Computed values

## TaMn4Al8 [I4/mmm, tetragonal]
DFT-PBE results
electronic DOS in a window of about ±0.4 eV centered on the Fermi energy: 0.724 states/eV per atom

## NbW2C3 [P63/mmc, hexagonal]
DFT-r2SCAN results
remark: doubtful
electronic DOS in a window of about ±0.4 eV centered on the Fermi energy: 0.282 states/eV per atom

## Ba3Sn2Te7 [I4/mmm, tetragonal], at 0.5 GPa
DFT-PBEsol results
remark: doubtful
electronic DOS in a window of about ±0.4 eV centered on the Fermi energy: 0.345 states/eV per atom

## SnMoS4 [P21/m, monoclinic], -1% biaxial strain in the (001) plane
RPBE results
electronic DOS in a window of about ±0.4 eV centered on the Fermi energy: 0.238 states/eV per atom

## Ti3MoCo8 [R3m, rhombohedral]
DFT-PBE results
electronic DOS in a window of about ±0.4 eV centered on the Fermi energy: 1.501 states/eV per atom

## Ti2AlO4 [Fd-3m, cubic], at 12 GPa
DFT-PBEsol results
electronic DOS in a window of about ±0.4 eV centered on the Fermi energy: 0.454 states/eV per atom

## Hf2ZrTiS2Se6 [Cm, monoclinic]
DFT (LDA) results
electronic DOS in a window of about ±0.4 eV centered on the Fermi energy: 0.195 states/eV per atom

## CrMoCN [Cm]
DFT-PBEsol results
electronic DOS in a window of about ±0.4 eV centered on the Fermi energy: 0.668 states/eV per atom